Computed values

At the r²SCAN level, La3MgAg4 (space group P4/mmm) shows a states at the Fermi level per eV per atom of its element (La 5d) of 1.53, a states at the Fermi level per eV per atom of its element (La 4f) of 0.16 and a states at the Fermi level per eV per atom of its element (Ag 4d) of 0.068.
According to r²SCAN, Ag₂Ge₂Nd (space group I4/mmm, No. 139) has a states at the Fermi level per eV per atom of its element (Nd 5d) of 0.40, a states at the Fermi level per eV per atom of its element (Ag 4d) of 0.044, a states at the Fermi level per eV per atom of its element (Ge 4s) of 0.020 and a states at the Fermi level per eV per atom of its element (Ge 4p) of 0.21.
At the r²SCAN level, Co₇Pt₆ (space group R3̄m, No. 166) shows a states at the Fermi level per eV per atom of its element (Co 3d) of 0.90 and a states at the Fermi level per eV per atom of its element (Pt 5d) of 0.38.
At the r²SCAN level, Pd₂Pt₃Ti (space group Cmmm, No. 65) shows a states at the Fermi level per eV per atom of its element (Ti 3d) of 0.44, a states at the Fermi level per eV per atom of its element (Pd 4d) of 0.57 and a states at the Fermi level per eV per atom of its element (Pt 5d) of 0.59.
At the r²SCAN level, FeMn₂V₃ (space group P4/mmm, No. 123) shows a states at the Fermi level per eV per atom of its element (V 3d) of 0.58, a states at the Fermi level per eV per atom of its element (Mn 3d) of 0.30 and a states at the Fermi level per eV per atom of its element (Fe 3d) of 0.18.
According to r²SCAN, C₃Nb₂Ti (space group C2/m, No. 12) has a states at the Fermi level per eV per atom of its element (Ti 3d) of 0.39, a states at the Fermi level per eV per atom of its element (Nb 4d) of 0.46 and a states at the Fermi level per eV per atom of its element (C 2p) of 0.16.
According to r²SCAN, Au₂NiPd₄ (space group Cmmm, No. 65) has a states at the Fermi level per eV per atom of its element (Ni 3d) of 0.93, a states at the Fermi level per eV per atom of its element (Pd 4d) of 0.58 and a states at the Fermi level per eV per atom of its element (Au 5d) of 0.097.
According to r²SCAN+rVV10, Br₄EuLi (space group I4₁/a, No. 88) has a states at the Fermi level per eV per atom of its element (Eu 5d) of 0.039, a states at the Fermi level per eV per atom of its element (Eu 4f) of 1.60 and a states at the Fermi level per eV per atom of its element (Br 4p) of 0.50.